DFT results

[AsO(C6H4O2)]⁻(aq), trigonal pyramidal, singlet, ligand bound by 2 phenolic O; ligand, in any protonation state: catecholate by ωB97M-V/SMD//B3LYP-D4 with no outer waters => intrinsic atomic orbital charge on As 1.27 e, intrinsic atomic orbital charge on the catecholate ligand -1.15 e, intrinsic atomic orbital charge on the oxo ligand -1.12 e